DFT results

amorphous InGaZnO4, In atom (bonded to 6 O; to 5 O without the defect; 2.56 Å from the defect) at interstitial H (charge -1; as a hydroxyl; nearest metals Ga at 2.5 Å, In at 2.6 Å, Zn at 2.8 Å, Zn at 2.9 Å and In at 3.1 Å) | r2SCAN meta-GGA (remark: such values missed their lab check, which had only other elements; a learned potential made the glass; it may ionize in a larger cell; metals trap two of the electrons, and in HSE06 such forms are almost never as stable as charge +1; the sign means little, as η is near 1) | quadrupole coupling C_Q of ¹¹⁵In: -70 MHz | field-gradient asymmetry η: 0.97